DFT results

Within DFT-r2SCAN, hexagonal BaHfTe2 (P63/mmc) is found to have a mass per unit volume of 7.62 g/cm3, an energy above the convex hull of competing phases of 333 meV per atom, a cohesive energy E_c of 4.37 eV/atom and an electronic DOS g(E_F) of 0.16 per eV per atom. the (100) rock-salt vanadium monohydride surface was studied in DFT-r2SCAN, where its surface energy γ equals 2.00 J/m^2. Within DFT-r2SCAN, trigonal Be17P7N3S2 (P321) is found to have a mass per unit volume of 2.36 g/cm3 and a cohesive energy E_c of 4.26 eV/atom. Within DFT-r2SCAN, hexagonal Zn3InGaN4 (P63mc) is found to have a net spin moment of 0.00 Bohr magnetons per atom.